Computed values

* h-BN (space group P63/mmc), B on N's site next to Mg on B's site, at the measured lattice, charge 0, spin 1/2, about C1 symmetry, nucleus: N with 3 B at 1.42 to 1.47 Å, 2.72 Å from the atom with the most spin: HSE06 atomic p spin population ρ$_p$ (PAW sphere) 0.022 electrons
* the gas-phase abstraction Ga(C2H5)3 + F → Ga(CH3CH)(C2H5)2 + HF: PW6B95-D3(BJ)//ωB97X-D3(BJ) ΔH$_{rxn}$ at 298 K -171.7 kJ/mol
* zinc-blende Si$_{0.5}$Ge$_{0.5}$ (space group F$\bar{4}$3m, cubic), Hg$_{\mathrm{Si}}$, an ordered alloy, charge -1, spin 1/2, about Cs symmetry, nucleus: Hg with 4 Ge at 2.50 to 2.63 Å, part of the defect, 2.63 Å from the atom with the most spin: DD-PBE0 on HSE06 geometries (remark: sensitive to the k-mesh; the isotropic part lacks core polarization) Fermi contact hyperfine coupling of ¹⁹⁹Hg -208 MHz, anisotropic ¹⁹⁹Hg hyperfine constant b (A∥ = a + 2b) 119 MHz
* gas-phase dissociative electron attachment e⁻ + Co(iPr-amd)2 → Co(iPr-amd)⁻ + iPr-amd, iPr-amd: N,N'-diisopropylacetamidinato: PBE0-D3(BJ)//ωB97X-D3(BJ) (remark: not checked against measurements; a ground state's spin is unsure) 0 K thermochemical limit for the reaction 3.73 eV